## LiAlP4O12 (Pbcn, #60)
r²SCAN results
calculated direct band gap: 6.72 eV

## Cs2PbCl4 (I4/mmm, #139)
HSE06 results
calculated direct band gap: 3.29 eV
calculated E_g (with SOC): 2.36 eV
calculated lowest direct bandgap including spin-orbit interaction: 2.36 eV

## K3Ag2Zr4F23 (P21/c, #14)
r²SCAN results
calculated direct band gap: 1.33 eV

## CuAu-ordered GaAlN2
HSE06 results
calculated direct band gap: 4.17 eV
calculated E_g (with SOC): 4.16 eV

## CdZn2(BO3)2 (P1, #1)
r²SCAN results
calculated direct band gap: 2.82 eV

## graftonite-type Mn3(PO4)2
HSE06 results
calculated direct band gap: 4.54 eV

## Cs3BaCa2H9 (P-3m1)
HSE06 results
calculated direct band gap: 3.76 eV
calculated E_g (with SOC): 3.75 eV

## Eu6SeO12 (R-3, #148)
HSE06 results
calculated direct band gap: 3.06 eV

## Ba2MnRuO6 (C2/m)
HSE06 results
calculated direct band gap: 1.46 eV

## Sr3P6O6N8 (P-3, #147)
GW (G₀W₀@r2SCAN) results
calculated direct band gap: 6.92 eV
QP weight at the VBM: 0.81
QP weight at the CBM: 0.85
calculated E_g (with SOC): 6.90 eV
calculated lowest direct bandgap including spin-orbit interaction: 6.92 eV

## Tl5Br2F3 (C2/m, #12)
HSE06 results
calculated direct band gap: 3.17 eV
calculated E_g (with SOC): 2.90 eV
calculated lowest direct bandgap including spin-orbit interaction: 2.98 eV

## Co(H2SeO3)2Cl2·2H2O (P21/c, #14)
HSE06 results
calculated direct band gap: 4.70 eV